{"compound": "all-amorphous Al2O3-on-InGaZn4O7 stack", "system": "O atom (bonded to 1 H at 0.97 Å, 2 Zn at 1.99 to 2.05 Å and 1 In at 2.22 Å; bonded to the added H; 6.7 Å into the amorphous InGaZn4O7 from the other interface) at interstitial H (charge +1; 6.9 Å into the amorphous InGaZn4O7 from the interface) in a stack", "method": "HSE06", "remark": "one small model of the interface; atoms move off their sites", "O IAO charge (ground state) [e]": -0.97}
{"compound": "amorphous In-Zn oxide (In:Zn = 1:2)", "system": "O atom (bonded to 1 In and 3 Zn; 2.90 Å from the defect) at interstitial H (charge +1; as a hydroxyl; nearest metals Zn at 2.5 Å, Zn at 2.6 Å, Zn at 2.6 Å, Zn at 2.7 Å and Zn at 2.9 Å)", "method": "r2SCAN", "remark": "such values missed their lab check; a learned potential made the glass", "¹⁷O QCC (C_Q) [MHz]": -2.20, "asymmetry parameter of the nuclear quadrupole interaction": 0.32}
{"compound": "GaAlAs2 (P-4m2) at a substitutional Mg doping level of 1.4×10²¹/cm³ (12.5% of Al positions)", "system": "ordered alloy, periodic dopants in charge state q = 0, undoped lattice parameters from r2SCAN, w/o SOC", "method": "LAK on r2SCAN geometries", "remark": "the same calculation in HSE06 missed its lab check", "computed ΔEg on doping (host-like band edges) [eV]": -0.047}
{"compound": "the reaction SiH3CH3* → SiH2CH3* + H* on Si-terminated NbSi2(10-12) precovered with 6.5 Br per nm²", "system": "1.53 nm² cell", "method": "optB88-vdW//rev-vdW-DF2", "remark": "the same calculation in rev-vdW-DF2 missed its lab check on clean surfaces' barriers; the surface itself rearranges", "reverse reaction barrier with respect to separately adsorbed products [eV]": 0.79, "saddle-point energy with respect to the gaseous reactant [eV]": 0.51}
{"compound": "polar Pca2₁ HfO2 containing Gd on 6.25% of cation sites together with compensating O-site vacancies on 1.56% of O sites", "system": "Hf30Gd2O63 SQS (one configuration), (001) film strained biaxially by -1%, collective polarization reversal, anions crossing the cation planes, Pbcm-mediated", "method": "PBEsol", "remark": "not checked against measurements", "polarization reversal barrier [meV per formula unit]": 158.4, "ΔE(reversed − initial), same dopant site occupancy [meV per formula unit]": 3.1, "spontaneous polarization Ps (half the switched charge along c) [μC/cm²]": 66.6}
{"compound": "amorphous Ga-Zn-O with Ga:Zn = 1:1", "system": "O atom (bonded to 2 Ga and 1 Zn; 3.84 Å from the defect) at an O vacancy (charge 0; the missing O was bonded to 2 Ga and 1 Zn; nearest metals Ga at 1.2 Å, Ga at 1.6 Å, Zn at 2.1 Å, Zn at 2.8 Å and Ga at 3.2 Å)", "method": "LAK on r2SCAN geometries", "remark": "such values missed their lab check; a learned potential made the glass", "¹⁷O QCC (C_Q) [MHz]": 5.34}
{"compound": "amorphous SiOₓ with x = 1.5 (modelled as Si44O66)", "system": "one He atom, at one cell's lowest site, centred 3.02 Å from the nearest atom of the undisturbed glass, closest contact He to O 3.03 Å, at rest", "method": "r2SCAN+rVV10", "remark": "the glass is a bond-switching model", "atoms-in-molecules (AIM) charge on helium [e]": -0.01, "maximum host-atom displacement [angstrom]": 0.02, "glass-network distortion energy ΔE_dist [eV]": 0.00}
{"compound": "Si(100)-(2×1):H with one H bonded to each Si of every dimer", "system": "band of the skeletal bend at CH bonded to two C and Hf (the 2nd highest in wavenumber of 3 such; 2 modes per cell) at the reacting site after the step Si-H* + Hf(MeCp)2Me(OMe) → Si-Hf(MeCp)2(OMe)* + CH4, slab model with a cell area of 1.2 nm²", "method": "rev-vdW-DF2", "remark": "not checked against measurements; the product may have lower forms", "out-of-plane IR intensity per cell [km/mol]": 0.2}
{"compound": "beta-Ga2O3", "system": "beryllium dopant on a gallium site paired with a titanium dopant on a gallium site (Be_Ga–Ti_Ga), lowest-energy configuration for each charge state", "method": "DD-r2SCAN", "remark": "its two charges lie on unlike sites or axes; not checked against measurements", "trap level Et − Ev (+/0) [eV]": 1.47, "∂(ε(+1/0) − E_VBM)/∂P [meV/GPa]": -8, "rate of change with pressure of EC − ET for the (+1/0) level [meV/GPa]": 53}
{"compound": "the gas-phase protolysis Rh(CH2CHCHCH2)Cp + CH3SH → Rh(CH2CHCHCH2)(CH3S) + CpH", "method": "transition-state theory with Eckart tunneling on ωB97M-V//ωB97X-D3(BJ)", "remark": "this method missed its lab check on rates; part of the path wasn't followed, so the barrier may be higher", "high-pressure-limit log₁₀(reaction efficiency per collision) at 100 °C": -19.8, "high-pressure-limit log₁₀(reaction efficiency per collision) at 200 °C": -16.8, "high-pressure-limit log₁₀(reaction efficiency per collision) at 300 °C": -14.8, "high-pressure-limit log₁₀(reaction efficiency per collision) at 400 °C": -13.3}
{"compound": "bare (111)-oriented aluminum surface", "system": "ordered monolayer of the carboxylic acid C5H10O2 (R-COOH → RCOO* + ½ H2, R = butyl), 3.63 molecules/nm², 1 per cell", "method": "optB88-vdW on rev-vdW-DF2 geometries", "remark": "not checked against measurements; a thicker slab binds a little more weakly", "per-molecule reaction energy ΔEr (from the uncoated surface and gaseous reactant, ΔEr < 0 favorable) [eV]": -2.35}
{"compound": "clean (110) face of SnO2 in the tetragonal rutile structure", "system": "etch step *OH + *OH → *O + H2O(g) (H2O forming from OH and a neighbouring OH; once the site has reacted with 2 HBr), lateral cell size: 1.29 nm²", "method": "transition-state theory on r2SCAN+rVV10", "remark": "not checked against measurements; sensitive to the slab's thickness; the initial surface may have a lower form; the products lie above the transition state", "log10(k/s⁻¹) for barrier crossing at 25 °C": -24.7, "log10(k/s⁻¹) for barrier crossing at 250 °C": -8.3, "log10(k/s⁻¹) for barrier crossing at 600 °C": 0.5}
{"compound": "amorphous In-Zn oxide (In:Zn = 5:1)", "system": "Zn atom (bonded to 4 O; 3.44 Å from the defect) at an O vacancy with one H 2.1 Å away (charge -1; as H on metal; the missing O was bonded to 3 In; the metals nearest to the vacant site are In at 1.7 Å, In at 1.8 Å, In at 2.2 Å, In at 3.6 Å and In at 3.9 Å)", "method": "LAK on r2SCAN geometries", "remark": "such values missed their lab check; a learned potential made the glass; the structure isn't a minimum in HSE06; metals trap two of the electrons, and in HSE06 such forms are almost never as stable as charge +1; the sign means little, as η is near 1", "C_Q (e²qQ/h) of ⁶⁷Zn [MHz]": 33.8}
{"compound": "MoSi2", "space_group": "I4/mmm, No. 139", "system": "decohesion at a (001) layer of scandium atoms substituting for molybdenum, C11b structure, 2.44 Sc per nm² or 1 per 4 primitive cells of the plane, charge-neutral cell, cleaved between atomic planes 1.33 Å apart, Si-terminated on both sides", "method": "r2SCAN", "remark": "not checked against measurements", "change in relaxed work of separation per Sc atom (bulk-to-surface segregation energy, negative if embrittling) [eV]": -2.12, "relative change in relaxed W_sep vs. the pure crystal [%]": -16.8, "relaxed W_sep (total for the two surfaces) [J/m2]": 4.10}
{"compound": "Ti", "space_group": "P6_3/mmc, No. 194", "system": "Cu_Ti at the unstable stacking fault along the 1/3[-12-10] slip path on (10-10)", "method": "r2SCAN", "remark": "not checked against measurements; this method probably overstates the magnetism", "segregation energy at the site closest to the fault plane (negative = bound) [eV]": 0.129, "E_seg at the most stable site near the fault, negative for binding [eV]": -0.314}
{"compound": "rhombohedral LaAlO3", "system": "hafnium dopant on an aluminum site paired with a lanthanum vacancy (Hf_Al–V_La), lowest-energy configuration for each charge state", "method": "HSE06", "remark": "rough, as the host's stress is far from linear; the supercell may bias an open shell's anisotropy; it may have changed its form; not checked against measurements", "(-1/-2) charge transition level above the VBM at +1% strain under uniaxial stress along [100], most favorable defect orientation [eV]": 0.702}
{"compound": "amorphous In-Ga-O with In:Ga = 1:2", "system": "Ga atom (bonded to 4 O; to 5 O without the defect; 2.52 Å from the defect) at an O vacancy (charge +2; the missing O was bonded to 1 In and 2 Ga; nearest metals In at 2.4 Å, Ga at 2.5 Å, Ga at 2.6 Å, Ga at 2.8 Å and Ga at 3.2 Å)", "method": "r2SCAN", "remark": "not checked against measurements; a learned potential made the glass; includes a lasting rearrangement of the glass; without the cell's charged background, about 0.2 eV higher per unit of positive charge; with the core hole its sign may differ", "initial-state Ga 1s core-level shift (CLS) from the mean Ga binding energy in the defect-free film [eV]": -0.24, "Ga 1s binding energy shift without final-state effects, relative to the same atom in the absence of the defect [eV]": -0.10}
{"compound": "diamond-cubic Ge", "system": "aluminum on a lattice site paired with sulfur on a lattice site (Al_Ge–S_Ge), at the measured lattice, charge 0, spin 1/2, about C3v symmetry, nucleus: Ge with 4 Ge at 2.45 to 2.46 Å, 2.45 Å from the atom with the most spin, mean of 6 alike", "method": "r2SCAN on HSE06 geometries", "remark": "the cell is far too small for this state; sensitive to the k-mesh", "Voronoi atomic spin population ρ [electrons]": 0.013}
{"compound": "a-Al2O3 (7.2 OH/nm²)", "system": "C atom (in C2H6In; bonded to 3 H and In; C-In 2.15 Å) of the adsorbed product of the step O-H* + InMe3 → O-InMe2* + CH4, adsorbate coverage of 0.90 per nm²", "method": "r2SCAN ΔSCF on r2SCAN+rVV10 geometries", "remark": "its lab check passed, but had no case like this; one small patch, and a learned potential made the glass; the surface is metastable, as it has a lower form; the product may have lower forms", "C 1s core-level binding energy (CLBE, from the surface's pre-adsorption vacuum level, aligned to one measured peak) [eV]": 289.50}
{"compound": "the gas-phase reaction Al(CH3)3 + SiH3NHSiH3 → Al(N(SiH3)2)(CH3)2 + CH4", "system": "second reactant: a molecular model of an imide bridge; surface modeled: silicon nitride", "method": "ωB97X-D3(BJ)", "S(products) − S(reactants) at 298 K and 1 bar [J/(mol K)]": -44.4}
{"compound": "diamond (C)", "system": "sodium on a lattice site (Na_C), net spin moment: 1 μB for charge -2, 0 μB for charge -3", "method": "r2SCAN", "remark": "an unsure charge correction; this method missed its lab check", "trap level Et − Ev (2-/3-) [eV]": 4.30, "trap depth Ec − Et (2-/3-) [eV]": 0.06}
{"compound": "non-centrosymmetric orthorhombic Pca21 Hf0.5Zr0.5O2 co-substituted with N on 1.56% of the anion positions and F on 1.56% of the anion positions", "system": "fully relaxed, one Hf16Zr16O62NF SQS, uniform switching through the tetragonal P4_2/nmc structure", "method": "HSE06 on r2SCAN+rVV10 geometries", "remark": "not checked against measurements", "polarization reversal barrier [meV per formula unit]": 62.0}
{"compound": "monoclinic HfO2", "space_group": "P21/c", "system": "Si on Hf's site next to interstitial H, net spin 0 μB at charge +1 and 1 μB at charge 0", "method": "DD-r2SCAN", "remark": "one charge is never the lowest (negative U); one vibration describes it poorly; from an extrapolated curve; such values missed their lab check", "Huang–Rhys factor for lattice relaxation after the charge-state change +1 → 0, evaluated in charge state 0": 78}
{"compound": "Pd2Si", "space_group": "P-62m", "system": "Cd on Si's site, the lowest of the inequivalent sites", "method": "r2SCAN", "remark": "not checked against measurements", "solution energy of Cd relative to bulk Cd and bulk Si [eV]": 0.97}